CsCuSe<sub>4</sub>TiZn (space group Ama2) by HSEsol -> theoretical least direct gap 2.62 eV, theoretical band gap with spin-orbit coupling 2.60 eV, density 4.68 g/cm³, energy above competing phases 20 meV/atom
ordered InSe<sub>0.5</sub>S<sub>0.5</sub> (space group Cc) by hybrid DFT (HSE06) -> theoretical least direct gap 2.19 eV
AlAu<sub>2</sub>CoO<sub>4</sub> (space group P-3m1) by hybrid DFT (HSE06) -> theoretical least direct gap 2.44 eV, theoretical band gap with spin-orbit coupling 1.53 eV
I<sub>2</sub>Pt<sub>2</sub>Se (space group I4<sub>1</sub>/amd) by hybrid DFT (HSE06) -> theoretical least direct gap 2.12 eV, theoretical band gap with spin-orbit coupling 1.85 eV
AuO<sub>2</sub>Pr (space group R-3m) by hybrid DFT (HSE06) (remark: 4f levels left out) -> theoretical least direct gap 3.70 eV
copper bismuthate (space group P4/ncc) by r2SCAN+U -> theoretical least direct gap 1.93 eV
O<sub>8</sub>Sr<sub>6</sub>Zr (space group Fm-3m) by DFT (r2SCAN) -> theoretical least direct gap 4.35 eV
In<sub>3</sub>O<sub>9</sub>VZn<sub>2</sub> (space group Cmcm) by hybrid DFT (HSE06) -> theoretical least direct gap 3.64 eV, density 6.29 g/cm³, energy above competing phases 20 meV/atom
Ga<sub>2</sub>HgSe<sub>2</sub>Si<sub>6</sub> (space group R-3m) by r2SCAN+rVV10 -> theoretical least direct gap 1.33 eV
NOSYZr (space group P-3m1) by hybrid DFT (HSE06) -> theoretical least direct gap 2.86 eV
BaGeRb<sub>2</sub>Te<sub>4</sub> (space group P1) by hybrid DFT (HSE06) -> theoretical least direct gap 1.89 eV
Cd<sub>3</sub>O<sub>8</sub>Sb<sub>2</sub> (space group I4<sub>1</sub>/a) by hybrid DFT (HSE06) -> theoretical least direct gap 2.27 eV
ordered Bi<sub>2</sub>Zr<sub>0.75</sub>Ti<sub>1.25</sub>O<sub>7</sub> (space group P1) by hybrid DFT (HSE06) -> theoretical least direct gap 4.05 eV, theoretical band gap with spin-orbit coupling 3.58 eV, density 7.27 g/cm³, energy above competing phases 24 meV/atom
Bi<sub>4</sub>Nb<sub>2</sub>O<sub>11</sub>PbTe (space group Pmc2<sub>1</sub>) by hybrid DFT (HSE06) -> theoretical least direct gap 1.96 eV
BaF<sub>4</sub>OTi (space group C2) by r2SCANh -> theoretical least direct gap 5.65 eV, theoretical band gap with spin-orbit coupling 5.57 eV, density 4.65 g/cm³, energy above competing phases 79 meV/atom
PdP2 (space group Pa-3) by hybrid DFT (HSE06) -> theoretical least direct gap 1.09 eV
O<sub>24</sub>P<sub>5</sub>Rh<sub>6</sub>V (space group Imm2) by hybrid DFT (HSE06) -> theoretical least direct gap 2.89 eV, theoretical band gap with spin-orbit coupling 2.81 eV
K2MgGeO4 (space group Pca21) by hybrid DFT (HSE06) -> theoretical least direct gap 5.49 eV
BiK<sub>2</sub>O<sub>6</sub>Ta (space group Fm-3m) by hybrid DFT (HSE06) -> theoretical least direct gap 2.38 eV, density 7.01 g/cm³, energy above competing phases 44 meV/atom
INSeSnTh (space group P4/nmm) by hybrid DFT (HSE06) -> theoretical least direct gap 1.17 eV, density 6.23 g/cm³, energy above competing phases 35 meV/atom
Ga<sub>2</sub>Os (space group Fddd) by HSEsol -> theoretical least direct gap 1.60 eV, density 13.24 g/cm³
PbSe<sub>4</sub> (space group P2<sub>1</sub>) by hybrid DFT (HSE06) -> theoretical least direct gap 1.59 eV, theoretical band gap with spin-orbit coupling 1.43 eV
thallium(I) hexafluorophosphate (space group Pa-3) by hybrid DFT (HSE06) -> theoretical least direct gap 7.55 eV, theoretical band gap with spin-orbit coupling 7.11 eV
Tb4Mn3GeO14 (space group R-3m) by hybrid DFT (HSE06) (remark: 4f levels left out) -> theoretical least direct gap 3.04 eV, theoretical band gap with spin-orbit coupling 2.94 eV
silicon monotelluride (space group Cmc2<sub>1</sub>) by hybrid DFT (HSE06) -> theoretical least direct gap 1.08 eV
Li2ZnTiO4 (space group Pmn21) by r2SCANh -> theoretical least direct gap 5.88 eV, density 3.61 g/cm³, energy above competing phases 30 meV/atom
Co<sub>4</sub>Sb<sub>9</sub>Sn<sub>3</sub>Y (space group R3) by hybrid DFT (HSE06) -> theoretical least direct gap 0.64 eV
As<sub>2</sub>CaO<sub>6</sub> (space group P-31m) by hybrid DFT (HSE06) -> theoretical least direct gap 6.01 eV
ScSe2 (space group Pnnm) by DFT (r2SCAN) -> theoretical least direct gap 1.23 eV
Ag<sub>3</sub>SbSe<sub>4</sub> (space group Pmn2<sub>1</sub>) by hybrid DFT (HSE06) -> theoretical least direct gap 0.68 eV, density 5.64 g/cm³, energy above competing phases -11 meV/atom
Li<sub>2</sub>O<sub>3</sub>V (space group C2/m) by r2SCAN+U -> theoretical least direct gap 1.48 eV
Li2AgTaTe4 (space group P-42m) by hybrid DFT (HSE06) -> theoretical least direct gap 2.07 eV